Computed values

unsupported 6-cation-layer (100) slab cleaved from ferroelectric o-HfO2 (Pca21), polar axis along c, 1 HF adsorbed on each surface per 25 Å² cell / r²SCAN+rVV10 (remark: not checked against measurements) / avg. bond length of surface F (CN = 2) 2.10 Å / mean QTAIM charge of surface F with 2 nearest-neighbour cations -0.74 e / avg. bond length of surface O (CN = 2) 1.99 Å / mean QTAIM charge of surface O with 2 nearest-neighbour cations -1.23 e / avg. bond length of surface O (CN = 3) 2.12 Å / mean QTAIM charge of surface O with 3 nearest-neighbour cations -1.34 e
aqueous Si-Si bond oxidation reaction Si(SiH3)F2-SiH3 + Cl2 (cluster model of silicon), 3 additional explicit water molecules, 1 M etchant, stepwise oxidation / PBE0-D3(BJ)/SMD//B3LYP-D4 (remark: this method missed its lab check; the change with temperature is unreliable) / log10 of the Eyring rate constant per bond (s⁻¹) at 80 °C and 1 M etchant 1.6
interfacial H in the Ir(111)/N-TaN(0001) coincidence interface (N-terminated TaN, WC structure type), Γ = 1/1.02 atoms/nm², 16:13 interface supercell, twisted by 13.9°, TaN lattice strained 2.7% and 2.7% / DFT-r2SCAN (remark: this method missed its lab check; an idealized interface, with no sites tried inside the TaN; the fracture surfaces are metastable) / change in Griffith work of interfacial separation per solute atom (Rice-Wang, negative if embrittling), solute on the TaN fracture surface -1.10 eV / shift in the work of separation per unit interface area due to segregation, for cleavage leaving the solute on TaN -0.17 J/m²
vacancy-compensated Be-doped HfO2 (monoclinic, P21/c) with 9.38% Be on cation sites and 4.69% vacancies on O sites, σ = 0, single SQS configuration, Hf29Be3O61 / HSE06 on r²SCAN+rVV10 geometries (remark: not checked against measurements; the polar phase is strongly distorted; a more distorted form of the stress-free polar phase is lower) / HOMO offset relative to the polar orthorhombic Pca2_1 phase, with levels aligned at the anions 0.06 eV / CBM relative to the polar Pca21 phase's CBM, anion-aligned -0.45 eV
AlMe2Cl adsorbed on GaN(0001), with H on three in four of the top Ga atoms, coverage 0.95 per nm², intact / r²SCAN+rVV10 (remark: the slab has an unscreened polarization field; a bond of the surface opens) / adsorbate net charge from Bader analysis 0.24 e / adsorption-induced vacuum level shift -0.86 eV
(2×1)-reconstructed Si(100) surface with each dimer atom capped by one H, O atom (bonded to 2 Si of the surface) of reacted N2O (split into N2 (with no bond to the surface) and O (on Si)), at a coverage of 0.85/nm² / PBEsol ΔSCF on r²SCAN+rVV10 geometries (remark: not checked against measurements; other products may be lower) / O 1s CLS vs. N-bonded O in gas-phase N2O -5.79 eV
amorphous Al2O3 on amorphous Si3N4, Si atom (bonded to 3 N at 1.69 to 1.73 Å and 1 O at 1.76 Å; 0.2 Å into the amorphous Si3N4 from the interface) in a stack / DFT-HSE06 (remark: one small model of the interface) / q_IAO(Si) in the ground state 1.57 e
CF2⁺ + C2F + 2e⁻ channel in electron ionization of gas-phase C3F3, parent molecule: trifluoropropargyl radical / CCSD(T)//ωB97X-D3(BJ) (remark: not checked against measurements) / 0 K thermochemical limit for the reaction 15.35 eV